| crystal | case | method | remark | dissociation energy at 0 K [eV] |
|---|---|---|---|---|
| loss of F⁺ from gas-phase HfF(OH)2⁺ leaving neutral Hf(OH)2 | - | ωB97M-V//ωB97X-D3(BJ) | not checked against measurements | 17.13 |
| TiO(OH)⁺ → Ti(OH)⁺ + O (gas phase) | - | ωB97M-V//ωB97X-D3(BJ) | not checked against measurements; unsure, as CCSD(T) disagrees | 5.94 |
| unimolecular gas-phase decomposition of the rearranged CHF2O monocation to HCOF⁺ + F | parent molecule: difluoromethoxy radical | ωB97M-V//ωB97X-D3(BJ) | not checked against measurements | 6.04 |
| gas-phase dissociation InH2(tBu)⁺ → InH(tBu) + H⁺ | - | ωB97M-V//ωB97X-D3(BJ) | not checked against measurements | 8.91 |